First-principles data

amorphous InGaZnO4, O atom (neighbours Ga at 1.91 Å (which has 4 O), Zn at 2.10 Å (4 O), In at 2.17 Å (4 O), Zn at 2.19 Å (4 O); 2.59 Å from the defect) at interstitial H (charge 0; as H on metal; nearest metals Zn at 1.8 Å, Zn at 2.7 Å, Ga at 3.0 Å, Ga at 3.3 Å and Ga at 3.3 Å) by HSE06 on r2SCAN geometries (remark: a learned potential made the glass; this form is never the stable one in HSE06) -> isotropic ¹⁷O hyperfine constant a_iso -29.0 MHz, ¹⁷O hyperfine principal value (smallest in magnitude) -18.6 MHz, ¹⁷O hyperfine tensor eigenvalue of second-largest magnitude -18.7 MHz, ¹⁷O hyperfine coupling Azz (largest-magnitude principal value) -49.8 MHz